With transition-state theory on rev-vdW-DF2//r2SCAN+rVV10, we obtain for the reaction Ru(EtCp)2 → Ru(EtCp)* + EtCp* (Ru(EtCp)2 = bis(ethylcyclopentadienyl)ruthenium) at a full inhibitor layer of aniline (bound by aniline → aniline*; 3.3 per nm²) on amorphous HfO2 with 6.7 F per nm² (1.19 nm² cell, gas at 10 Pa) (remark: not checked against measurements; from a constrained structure, not a true saddle; one patch of a glass that a learned potential made; the slab has a lower form; with estimated vibrations) a log10 of the first-order rate constant for reaction of the adsorbed species, in s⁻¹, at 250 °C of -31.0.